HfNTi₃ (No. 38); PET-OMAD-S (machine-learned potential) (remark: doubtful: the cell and its end members may not have kept one structure); E_mix (ref. Ti₄N and Hf₄N, both Cmmm): 28.33 meV atom⁻¹